First-principles data

| crystal | case | method | remark | result |
|---|---|---|---|---|
| a-HfO₂ with an OH site density of 6.7 sites/nm² | reaction O-H* + Hf(NMe2)4 → O-Hf(NMe2)3* + HNMe2 (Hf(NMe2)4 = tetrakis(dimethylamido)hafnium) at a full inhibitor layer of trichloro(propyl)silane (bound by Si(nPr)Cl3 + H* → SiC3H7Cl2* + HCl; 2.5 per nm²), supercell area of 1.19 nm² | ωB97M-V//r²SCAN+rVV10 | not checked against measurements; a higher saddle may lie on the way; a surface atom is drawn up, over an unknown barrier; an unconfirmed saddle; one patch of a glass that a learned potential made | E_TS relative to the separated reactants 0.69 eV; transition-state energy relative to the adsorbed state 1.76 eV; increase in TS energy caused by the inhibitor, relative to the uninhibited surface, each at its best site 2.82 eV |
| bare α-Al2O3(0001) | surface Al atom (bonded to 3 O, and to O of the adsorbate; 0.5 Å above the adsorbate-free surface's top heavy atom) beside intact adsorbed CF3COOH, coverage 0.73 per nm² | HSE06 ΔSCF on r²SCAN+rVV10 geometries | its lab check passed, but had no case like this; its calibration, in a metal, may not carry over; at best metastable, as a reacted form is lower; a bond of the surface opens | BE(Al 2p3/2) relative to E_vac of the surface prior to adsorption (single-line experimental calibration) 78.62 eV |